crystal & space group & method & result \\
\hline
Lu3Se2S2 & C2/m & r2SCAN+rVV10 & ρ_calc 7.59 g/cm^3; energy relative to competing phases 3 meV/atom; cohesion energy 5.78 eV per atom; density of states at the Fermi level 0.22 per eV per atom \\
Pt5Zn4Ga & Cmmm & optB86b-vdW & ρ_calc 15.09 g/cm^3; energy relative to competing phases 5 meV/atom; density of states at the Fermi level 0.19 per eV per atom \\
TlIn3S3 & Pnnm & r2SCAN+rVV10 & ρ_calc 5.97 g/cm^3; energy relative to competing phases -18 meV/atom; cohesion energy 3.42 eV per atom \\
PbBi3 & R-3m & r2SCAN+D4 & ρ_calc 9.95 g/cm^3; energy relative to competing phases 27 meV/atom; density of states at the Fermi level 0.42 per eV per atom \\